breaking of the Sn-O bond in a cluster model of SnO2, Sn(OH)3-OSn(OH)3, on reaction with H3PO4 in the aqueous phase, no further explicit waters, etchant at 1 mol/L, a path on which the metal first binds the new group by PBE0-D3(BJ)/SMD//B3LYP-D4 (remark: this method missed its lab check; the metal has fewer neighbors than in many solids, so may react far more easily than its film; the metal may hold too few waters; ωB97M-V's barriers on metals are below measured ones; forms with a further bridge, which can be much lower, were left out) → Gibbs energy barrier at 25 °C (largest rise from the reactants or any minimum reached first) 44.4 kJ/mol, log10 of the Eyring rate per bond in s⁻¹ (25 °C, 1 mol/L of etchant) 5.0
aqueous Ti-O scission with HF2⁻ as the etching species (TiF3-OTi(OH)3 cluster for TiO2), 3 further explicit waters, etchant at 1 mol/L, a path on which the metal first binds the new group by PBE0-D3(BJ)/SMD//B3LYP-D4 (remark: this method missed its lab check; the metal has fewer neighbors than in many solids, so may react far more easily than its film; the metal may hold too few waters; ωB97M-V's barriers on metals are below measured ones; forms with a further bridge, which can be much lower, were left out) → Gibbs energy barrier at 25 °C (largest rise from the reactants or any minimum reached first) 47.1 kJ/mol, log10 of the Eyring rate per bond in s⁻¹ (25 °C, 1 mol/L of etchant) 4.5
Si-O bond breaking in Si(OH)3-OSi(CH3)3 by water attack in aqueous solution, as a cluster model of a silylated oxide or low-k film, 3 further explicit waters, in pure water, associative path by PBE0-D3(BJ)/SMD//B3LYP-D4 (remark: this method missed its lab check) → Gibbs energy barrier at 25 °C (largest rise from the reactants or any minimum reached first) 93.9 kJ/mol, log10 of the Eyring rate per bond in s⁻¹ (25 °C, in pure water) -3.7
the aqueous oxidation of the Ge-Si bond of GeH2(SiH3)-SiH3 (a cluster model of SiGe) by H2O2, 6 further explicit waters, etchant at 1 mol/L, multistep oxidation by ωB97M-V/C-PCM//B3LYP-D4 (remark: this method missed its lab check; a lower path may exist; ωB97M-V's barriers for Ge and SiGe are far above those from measured etch rates) → Gibbs energy barrier at 25 °C (largest rise from the reactants or any minimum reached first) 137.8 kJ/mol, log10 of the Eyring rate per bond in s⁻¹ (25 °C, 1 mol/L of etchant) -11.3
the aqueous cleavage of the B-O bond of B(OH)F-OSi(OH)3 (a cluster model of borosilicate glass) by HF2⁻ with NH4⁺, 3 further explicit waters, etchant at 1 mol/L, its parts already together, associative path by r2SCAN-D4/SMD//B3LYP-D4 (remark: this method missed its lab check; rough, as its top isn't a saddle) → Gibbs energy barrier at 25 °C (largest rise from the reactants or any minimum reached first, even off the path) 49.3 kJ/mol, log10 of the Eyring rate per bond in s⁻¹ (25 °C, 1 mol/L of preassociated etchant) 4.2
the aqueous oxidation of the Si-H bond of SiF3-H by H2O2 with HCl, 3 further explicit waters, etchant at 1 mol/L, its parts already together, multistep oxidation by r2SCAN-D4/SMD//B3LYP-D4 (remark: this method missed its lab check) → Gibbs energy barrier at 25 °C (largest rise from the reactants or any minimum reached first) 44.8 kJ/mol, log10 of the Eyring rate per bond in s⁻¹ (25 °C, 1 mol/L of preassociated etchant) 5.0
aqueous-phase reaction Si(CF3)(OH)2-OSiH3 + H3PO4 breaking the Si-O bond (cluster model of a low-k film or silane monolayer), 3 further explicit waters, etchant at 1 mol/L, an alternative to the lowest path found, associative path by PBE0-D3(BJ)/SMD//B3LYP-D4 (remark: this method missed its lab check) → Gibbs energy barrier at 25 °C (largest rise from the reactants or any minimum reached first) 44.7 kJ/mol
the aqueous cleavage of the Si-C bond of Si(OH)3-CH3 (a cluster model of a low-k organosilicate) by OH⁻, 1 further explicit water, etchant at 1 mol/L, associative path by DLPNO-CCSD(T)/CBS//B3LYP-D4 plus ωB97M-V/SMD solvation (remark: this method missed its lab check; B3LYP-D4 and ωB97M-V disagree, so the saddle may be misplaced; with so few waters the barrier may be far off) → Gibbs energy barrier at 25 °C (largest rise from the reactants or any minimum reached first) 113.5 kJ/mol, log10 of the Eyring rate per bond in s⁻¹ (25 °C, 1 mol/L of etchant) -7.1
aqueous Ta-O scission with H2PO4⁻ as the etching species (TaO(OH)2-OTaO(OH)2 cluster for Ta2O5), 3 further explicit waters, etchant at 1 mol/L, an alternative to the lowest path found, a path on which the metal first binds the new group by r2SCAN-D4/SMD//B3LYP-D4 (remark: this method missed its lab check; rough, as a constrained structure stands in for a saddle; the metal has fewer neighbors than in many solids, so may react far more easily than its film; the metal may hold too few waters; ωB97M-V's barriers on metals are below measured ones; forms with a further bridge, which can be much lower, were left out) → Gibbs energy barrier at 25 °C (largest rise from the reactants or any minimum reached first) 54.9 kJ/mol
attack of HF2⁻, accompanied by NH4⁺, that cleaves the Si–Ge bond of Si(OH)3-GeH3 (a molecular model of SiGe) in water, 3 further explicit waters, etchant at 1 mol/L, its parts already together, associative path by r2SCAN-D4/SMD//B3LYP-D4 (remark: this method missed its lab check; ωB97M-V's barriers for Ge and SiGe are far above those from measured etch rates) → Gibbs energy barrier at 25 °C (largest rise from the reactants or any minimum reached first) 40.0 kJ/mol, log10 of the Eyring rate per bond in s⁻¹ (25 °C, 1 mol/L of preassociated etchant) 5.8
the aqueous oxidation of the Si-Si bond of SiHF-Si on an edge of a ten-atom cage cut from silicon and capped with H, as on a (100) face (a cluster model of silicon) by peracetic acid with HF, 3 further explicit waters, etchant at 1 mol/L, its parts already together, multistep oxidation by ωB97M-V/SMD//B3LYP-D4 (remark: this method missed its lab check) → Gibbs energy barrier at 25 °C (largest rise from the reactants or any minimum reached first) 71.7 kJ/mol, log10 of the Eyring rate per bond in s⁻¹ (25 °C, 1 mol/L of preassociated etchant) 0.2
Ge wet-etch step modeled by Ge-Ge cleavage of the Ge(GeH3)(OH)2-GeH3 cluster with F⁻(aq), 6 further explicit waters, etchant at 1 mol/L, associative path by PBE0-D3(BJ)/SMD//B3LYP-D4 (remark: this method missed its lab check; ωB97M-V's barriers for Ge and SiGe are far above those from measured etch rates) → Gibbs energy barrier at 25 °C (largest rise from the reactants or any minimum reached first) 103.9 kJ/mol, log10 of the Eyring rate per bond in s⁻¹ (25 °C, 1 mol/L of etchant) -5.4
Si etch reaction in which HF(aq) and H3O⁺(aq) cleave the Si-Si bond of the model cluster SiH(OH)2-SiH3, 3 further explicit waters, etchant at 1 mol/L, its parts already together, an alternative to the lowest path found, associative path by r2SCAN-D4/SMD//B3LYP-D4 (remark: this method missed its lab check) → Gibbs energy barrier at 25 °C (largest rise from the reactants or any minimum reached first) 101.4 kJ/mol
breaking of the Zr-O bond in a cluster model of ZrO2, Zr(OH)3-OZr(OH)3, on reaction with H2SO4 in the aqueous phase, 3 further explicit waters, etchant at 1 mol/L, its parts already together, an alternative to the lowest path found, a path on which the metal first binds the new group by LC-ωPBE-D3(BJ)/SMD//B3LYP-D4 (remark: this method missed its lab check; the metal has fewer neighbors than in many solids, so may react far more easily than its film; the metal may hold too few waters; ωB97M-V's barriers on metals are below measured ones; forms with a further bridge, which can be much lower, were left out) → Gibbs energy barrier at 25 °C (largest rise from the reactants or any minimum reached first) 48.9 kJ/mol
neutral Si–O bond hydrolysis in Si(OH)F2–OSiH3 (SiO2 cluster model) in water, 4 further explicit waters, in pure water, associative path by ωB97M-V/SMD//B3LYP-D4 (remark: this method missed its lab check) → Gibbs energy barrier at 25 °C (largest rise from the reactants or any minimum reached first) 43.7 kJ/mol, log10 of the Eyring rate per bond in s⁻¹ (25 °C, in pure water) 5.1
aqueous Zr-O scission with H2PO4⁻ as the etching species (Zr(OH)3-OZr(OH)3 cluster for ZrO2), 3 further explicit waters, etchant at 1 mol/L, an alternative to the lowest path found, a path on which the metal first binds the new group by LC-ωPBE-D3(BJ)/SMD//B3LYP-D4 (remark: this method missed its lab check; the metal has fewer neighbors than in many solids, so may react far more easily than its film; the metal may hold too few waters; ωB97M-V's barriers on metals are below measured ones; forms with a further bridge, which can be much lower, were left out) → Gibbs energy barrier at 25 °C (largest rise from the reactants or any minimum reached first) 48.3 kJ/mol
the aqueous cleavage of the Y-O bond of Y(OH)2(H2O)-OY(OH)2(H2O) (a cluster model of Y2O3) by HF2⁻, 3 further explicit waters, etchant at 1 mol/L, a path on which the metal first binds the new group by PBE0-D3(BJ)/SMD//B3LYP-D4 (remark: this method missed its lab check; the metal has fewer neighbors than in many solids, so may react far more easily than its film; the metal may hold too few waters; ωB97M-V's barriers on metals are below measured ones; forms with a further bridge, which can be much lower, were left out) → Gibbs energy barrier at 25 °C (largest rise from the reactants or any minimum reached first) 30.6 kJ/mol, log10 of the Eyring rate per bond in s⁻¹ (25 °C, 1 mol/L of etchant) 7.4
aqueous cleavage of the Si-Ge bond of SiH2-Ge on an edge of a ten-atom cage cut from silicon and capped with H, as on a (100) face, with Si elsewhere (a cluster model of SiGe) by water, 3 further explicit waters, in pure water, direct path with no adduct by r2SCAN-D4/SMD//B3LYP-D4 (remark: this method missed its lab check; ωB97M-V's barriers for Ge and SiGe are far above those from measured etch rates) → Gibbs energy barrier at 25 °C (largest rise from the reactants or any minimum reached first) 91.1 kJ/mol, log10 of the Eyring rate per bond in s⁻¹ (25 °C, in pure water) -3.2
aqueous-phase silicon–nitrogen bond scission by H2PO4⁻ in silicon oxynitride modeled as the Si(OSiH3)2(NH2)-NHSiH3 cluster, 3 further explicit waters, etchant at 1 mol/L, an alternative to the lowest path found, associative path by LC-ωPBE-D3(BJ)/SMD//B3LYP-D4 (remark: this method missed its lab check; ωB97M-V's Si-N barriers are far below those from measured etch rates) → Gibbs energy barrier at 25 °C (largest rise from the reactants or any minimum reached first) 41.4 kJ/mol
Sn–O bond scission in Sn(OH)2F-OSn(OH)3, a molecular model of SnO2, via acidic hydrolysis with H3O⁺ in water, 3 further explicit waters, etchant at 1 mol/L, hydrolysis by r2SCAN-D4/SMD//B3LYP-D4 (remark: this method missed its lab check; the metal has fewer neighbors than in many solids, so may react far more easily than its film; the metal may hold too few waters; ωB97M-V's barriers on metals are below measured ones; forms with a further bridge, which can be much lower, were left out) → Gibbs energy barrier at 25 °C (largest rise from the reactants or any minimum reached first) 50.2 kJ/mol, log10 of the Eyring rate per bond in s⁻¹ (25 °C, 1 mol/L of etchant) 4.0
cleavage by HF with H3PO4 of the Si–N bond of Si(OSiH3)2(NH2)–NHSiH3, a silicon oxynitride cluster, in aqueous medium, 3 further explicit waters, etchant at 1 mol/L, its parts already together, associative path by ωB97M-V/C-PCM//B3LYP-D4 (remark: this method missed its lab check; probably overstates the barrier, as another protonated group would leave first; ωB97M-V's Si-N barriers are far below those from measured etch rates) → Gibbs energy barrier at 25 °C (largest rise from the reactants or any minimum reached first) 74.9 kJ/mol, log10 of the Eyring rate per bond in s⁻¹ (25 °C, 1 mol/L of preassociated etchant) -0.3
oxidation of the Si–Si bond in the silicon cluster model Si(OH)3-SiH2F by HO2⁻ in aqueous solution, 3 further explicit waters, etchant at 1 mol/L, multistep oxidation by r2SCAN-D4/SMD//B3LYP-D4 (remark: this method missed its lab check) → Gibbs energy barrier at 25 °C (largest rise from the reactants or any minimum reached first) 6.2 kJ/mol, log10 of the Eyring rate per bond in s⁻¹ (25 °C, 1 mol/L of etchant) 11.7
wet-etch step in which aqueous F⁻ breaks the Si-Ge bond of the SiGe cluster model Si(GeH3)(OH)2-GeH3, 4 further explicit waters, etchant at 1 mol/L, associative path by r2SCAN-D4/SMD//B3LYP-D4 (remark: this method missed its lab check; ωB97M-V's barriers for Ge and SiGe are far above those from measured etch rates) → Gibbs energy barrier at 25 °C (largest rise from the reactants or any minimum reached first) 26.4 kJ/mol, log10 of the Eyring rate per bond in s⁻¹ (25 °C, 1 mol/L of etchant) 8.2
the aqueous cleavage of the Si-N bond of Si(NH2)F2-NHSiH3 (a cluster model of silicon nitride) by H3PO4 with H3O⁺, 3 further explicit waters, etchant at 1 mol/L, its parts already together, associative path by r2SCAN-D4/SMD//B3LYP-D4 (remark: this method missed its lab check; probably overstates the barrier, as another protonated group would leave first; ωB97M-V's Si-N barriers are far below those from measured etch rates) → Gibbs energy barrier at 25 °C (largest rise from the reactants or any minimum reached first) 53.0 kJ/mol, log10 of the Eyring rate per bond in s⁻¹ (25 °C, 1 mol/L of preassociated etchant) 3.5